* ZnSrC$_{2}$O$_{6}$ [R-3]: SevenNet-l3i5+D3(BJ) (machine-learned potential) bulk modulus 87 GPa